Task: estimate the HSE06 ΔSCF result for an O atom (bonded to 2 Si at 1.63 to 1.64 Å with an angle of 146°; at the Si/SiO2 interface at the channel's upper face) in a stack of Al-doped HfO2/SiO2 on Si(001) (remark: atoms' shifts narrowly missed their lab check; one small model of the interface).
Answer: O 1s binding energy minus its mean inside the amorphous SiO₂ on the top side of the channel -1.12 eV

Q: What does LAK ΔSCF on r²SCAN geometries give for a hydroxyl's O at interstitial H (charge -1; with two electrons trapped on metals) in amorphous Ga₂O₃ (remark: a learned potential made the glass; without the cell's charged background, about 0.2 eV higher per unit of positive charge; most sites include a lasting rearrangement of the glass; most sites are probably less stable than at charge +1)?
A: The O 1s BE shift vs. the defect-free film's O mean (average of 16 sites) is 0.74 eV, the minimum ΔE_B(O 1s) over 16 sites, referenced to the mean for O in the defect-free film is -0.07 eV and the O 1s BE shift vs. the defect-free film's O mean (highest of 16 sites) is 2.06 eV.

Q: What does HSE06 ΔSCF on r²SCAN geometries give for the O atom (of those within 4 Å) whose 1s level changes most at an O vacancy holding one H (charge +1) in a-InGaO (In:Ga = 1:1) (remark: not checked against measurements; a learned potential made the glass; without the cell's charged background, about 0.2 eV higher per unit of positive charge; some sites include a lasting rearrangement of the glass)?
A: The O 1s BE shift vs. the defect-free film's O mean (average of 12 sites) is 0.04 eV, the minimum ΔE_B(O 1s) over 12 sites, referenced to the mean for O in the defect-free film is -0.32 eV and the O 1s BE shift vs. the defect-free film's O mean (highest of 12 sites) is 0.58 eV.

Task: estimate the r²SCAN ΔSCF result for the O atom (of those within 4 Å) whose 1s level changes most at an O vacancy holding one H (charge +1) in amorphous InGaZnO4 (remark: not checked against measurements; a learned potential made the glass; without the cell's charged background, about 0.2 eV higher per unit of positive charge; some sites aren't minima in HSE06; some sites include a lasting rearrangement of the glass).
Answer: ΔBE(O 1s) vs. the defect-free film's O mean, avg. of the 3 sites bonded to 1 In + 3 Zn 0.12 eV